Relaxed structures from a DFT study of Cl on N's site at the coherent twin boundary through the cations on (111) in ZrN (Fm-3m)

They can include metastable forms and reference structures, such as a clean host or a free molecule. Learned potentials proposed many of the starting structures, and made any amorphous part.

A guest at one site (ClN125Zr126), relaxed in r2SCAN:
252
Lattice="9.7285 0 0 -4.8643 8.4252 0 0 0 37.2119" pbc="T T T"
Zr 4.864 0.93 1.278
Zr 0 3.738 1.279
Zr 3.238 3.747 1.278
Zr 6.491 3.747 1.278
Zr -1.627 6.556 1.279
Zr 1.627 6.556 1.279
Zr 1.792 1.034 1.428
Zr 7.937 1.034 1.428
Zr 4.864 6.356 1.428
N 0 1.868 2.593
N -1.618 4.682 2.605
N 1.618 4.682 2.605
N -3.247 7.491 2.593
N 0 7.485 2.605
N 3.247 7.491 2.593
N 3.292 1.901 2.668
N 6.436 1.901 2.668
N 4.864 4.623 2.668
Zr 0 0 3.916
Zr -1.604 2.817 3.946
Zr 1.604 2.817 3.946
Zr 4.864 2.808 3.923
Zr -3.227 5.628 3.946
Zr 0 5.617 3.918
Zr 3.227 5.628 3.946
Zr -1.623 8.406 3.946
Zr 1.623 8.406 3.946
N 1.625 0.938 5.289
N 4.864 0.942 5.3
N 8.103 0.938 5.289
N 3.248 3.742 5.3
N 6.481 3.742 5.3
N 0 3.757 5.295
N -1.611 6.547 5.295
N 1.611 6.547 5.295
N 4.864 6.548 5.289
Zr 0 1.869 6.591
Zr 3.239 1.87 6.609
Zr 6.49 1.87 6.609
Zr -1.617 4.683 6.593
Zr 1.617 4.683 6.593
Zr 4.864 4.685 6.609
Zr -3.246 7.491 6.591
Zr 0 7.484 6.593
Zr 3.246 7.491 6.591
N 0 0 7.873
N -1.619 2.809 7.87
N 1.619 2.809 7.87
N 4.864 2.808 7.872
N -3.242 5.618 7.87
N 0 5.617 7.874
N 3.242 5.618 7.87
N -1.622 8.423 7.87
N 1.622 8.423 7.87
Zr 1.621 0.936 9.27
Zr 4.864 0.936 9.27
Zr 8.108 0.936 9.27
Zr 0 3.745 9.27
Zr 3.242 3.745 9.27
Zr 6.486 3.745 9.27
Zr -1.621 6.553 9.27
Zr 1.621 6.553 9.27
Zr 4.864 6.554 9.27
N 0 0 10.669
N 3.242 0.001 10.668
N 6.487 0.001 10.668
N -1.621 2.807 10.668
N 1.621 2.807 10.668
N 4.864 2.808 10.671
N -3.244 5.617 10.668
N 0 5.617 10.669
N 3.244 5.617 10.668
Zr 0 1.872 11.947
Zr 3.242 1.872 11.946
Zr 6.486 1.872 11.946
Zr -1.621 4.681 11.945
Zr 1.621 4.681 11.945
Zr 4.864 4.681 11.946
Zr -3.243 7.489 11.947
Zr 0 7.489 11.945
Zr 3.243 7.489 11.947
N 1.621 0.936 13.251
N 4.864 0.937 13.251
N 8.107 0.936 13.251
N 0 3.746 13.25
N 3.244 3.744 13.251
N 6.485 3.744 13.251
N -1.62 6.552 13.25
N 1.62 6.552 13.25
N 4.864 6.553 13.251
Zr 0 0 14.599
Zr 3.242 0 14.598
Zr 6.486 0 14.598
Zr -1.621 2.808 14.598
Zr 1.621 2.808 14.598
Zr 4.864 2.808 14.598
Zr -3.243 5.618 14.598
Zr 0 5.617 14.599
Zr 3.243 5.618 14.598
N 0 1.873 15.916
N 3.244 1.873 15.916
N 6.485 1.873 15.916
N -1.621 4.681 15.915
N 1.621 4.681 15.915
N 4.864 4.679 15.916
N -3.243 7.489 15.916
N 0 7.489 15.915
N 3.243 7.489 15.916
Zr 1.621 0.936 17.225
Zr 4.864 0.935 17.226
Zr 8.107 0.936 17.225
Zr 0 3.744 17.225
Zr 3.242 3.745 17.226
Zr 6.486 3.745 17.226
Zr -1.622 6.553 17.225
Zr 1.622 6.553 17.225
Zr 4.864 6.553 17.225
N 0 0 18.55
N 3.243 0 18.55
N 6.486 0 18.55
N -1.621 2.808 18.55
N 1.621 2.808 18.55
N 4.864 2.808 18.549
N -3.243 5.617 18.55
N 3.243 5.617 18.55
N 0 5.617 18.551
Zr 0 1.872 19.875
Zr 3.243 1.872 19.874
Zr 6.486 1.872 19.874
Zr -1.622 4.68 19.874
Zr 1.622 4.68 19.874
Zr 4.864 4.681 19.874
Zr -3.243 7.489 19.875
Zr 0 7.49 19.874
Zr 3.243 7.489 19.875
N 1.622 0.936 21.184
N 4.864 0.936 21.185
N 8.107 0.936 21.184
N 0 3.746 21.184
N 3.243 3.744 21.185
N 6.486 3.744 21.185
N -1.62 6.552 21.184
N 1.62 6.552 21.184
N 4.864 6.553 21.184
Zr 0 0 22.501
Zr 3.242 0 22.502
Zr 6.486 0 22.502
Zr -1.621 2.808 22.502
Zr 1.621 2.808 22.502
Zr 4.864 2.808 22.501
Zr -3.244 5.617 22.502
Zr 0 5.617 22.502
Zr 3.244 5.617 22.502
N 0 1.872 23.849
N 3.244 1.873 23.849
N 6.485 1.873 23.849
N -1.621 4.681 23.849
N 1.621 4.681 23.849
N 4.864 4.679 23.849
N -3.243 7.489 23.849
N 0 7.488 23.849
N 3.243 7.489 23.849
Zr 1.621 0.936 25.153
Zr 4.864 0.936 25.155
Zr 8.107 0.936 25.153
Zr 0 3.744 25.154
Zr 3.243 3.744 25.155
Zr 6.486 3.744 25.155
Zr -1.622 6.553 25.154
Zr 1.622 6.553 25.154
Zr 4.864 6.553 25.153
N 0 0 26.431
N 3.242 -0.001 26.432
N 6.487 -0.001 26.432
N -1.62 2.808 26.432
N 1.62 2.808 26.432
N 4.864 2.808 26.431
N -3.243 5.618 26.432
N 0 5.617 26.429
N 3.243 5.618 26.432
Zr 0 1.872 27.83
Zr 3.243 1.873 27.83
Zr 6.485 1.873 27.83
Zr -1.622 4.68 27.83
Zr 1.622 4.68 27.83
Zr 4.864 4.68 27.83
Zr -3.243 7.489 27.83
Zr 0 7.49 27.83
Zr 3.243 7.489 27.83
N 0 0 29.227
N 3.242 0.002 29.23
N 6.486 0.002 29.23
N 1.623 2.807 29.23
N 4.864 2.808 29.226
N 8.106 2.807 29.23
N 0 5.617 29.227
N 3.245 5.616 29.23
N 6.484 5.616 29.23
Zr 1.618 0.934 30.509
Zr 4.864 0.941 30.507
Zr 8.11 0.934 30.509
Zr 0 3.74 30.491
Zr 3.247 3.742 30.507
Zr 6.482 3.742 30.507
Zr -1.626 6.555 30.491
Zr 1.626 6.555 30.491
Zr 4.864 6.556 30.509
N 0 1.877 31.811
N 3.254 1.878 31.804
N 6.475 1.878 31.804
N -1.616 4.684 31.8
N 1.616 4.684 31.8
N 4.864 4.668 31.804
N -3.239 7.487 31.811
N 0 7.483 31.8
N 3.239 7.487 31.811
Zr 0 0 33.184
Zr 3.242 0.019 33.154
Zr 6.487 0.019 33.154
Zr 1.638 2.798 33.154
Zr 4.864 2.808 33.182
Zr 8.091 2.798 33.154
Zr 0 5.617 33.177
Zr 3.26 5.608 33.154
Zr 6.468 5.608 33.154
N 0 3.802 34.432
N -1.572 6.524 34.432
N 1.572 6.524 34.432
N 1.618 0.934 34.507
N 4.864 0.94 34.495
N 8.111 0.934 34.507
N 3.246 3.743 34.495
N 6.483 3.743 34.495
N 4.864 6.557 34.507
Zr 0 2.069 35.672
Zr -3.073 7.391 35.672
Zr 3.073 7.391 35.672
Zr 3.238 1.869 35.821
Zr 6.491 1.869 35.821
Zr -1.626 4.678 35.822
Zr 1.626 4.678 35.822
Zr 4.864 4.687 35.821
Zr 0 7.495 35.822
Cl 0 0 37.156
N 3.224 0 37.156
N 6.505 0 37.156
N -1.612 2.792 37.156
N 1.612 2.792 37.156
N 4.864 2.808 37.152
N -3.252 5.633 37.156
N 0 5.617 37.16
N 3.252 5.633 37.156
